First-principles data

DFT (r2SCAN) predicts that F at a Σ = 11 (332)[1-10] symmetric tilt GB in body-centred cubic Mo (best interstitial site found, one segregated atom per 0.93 nm² of boundary plane) (remark: this method missed its lab check) has an E_seg relative to a substitutional site in bulk Mo (negative if bound) of -2.44 eV.